Computed values

Ga4SiO8 in C2/m, monoclinic, +3% (001) biaxial strain; DFT-HSE06; calculated minimum direct energy gap: 4.146 eV